First-principles data

formula & symmetry & case & method & formation energy in the +1 charge state with the Fermi level at the valence band maximum [eV] & formation energy in the 0 charge state with the Fermi level at the valence band maximum [eV] & formation energy in the -1 charge state with the Fermi level at the valence band maximum [eV] \\
\hline
C$_{2}$H$_{4}$K$_{2}$N$_{2}$O$_{5}$ & No. 14 & missing N atom, site 4e at 0.26 0.51 0.52, in equilibrium with the phases into which the crystal would decompose & r2SCAN+rVV10 with HSE06 band edges & -1.48 & 0.14 & 3.96 \\